Computed values

## YSc3AlN5 (Cm), -1% biaxial strain in the (010) plane
PBEsol results
lattice strain Δd/d0 of the (010) planes: 0.635 %